## (0 1 0)-oriented GeSi2N4 surface [P21/m, No. 11], 4.4 Å film
PBEsol results
average distance from each atom to its closest neighbor: 1.700 angstrom
height difference between the highest and lowest nuclei in the film: 3.671 angstrom
minimum interatomic distance: 1.615 angstrom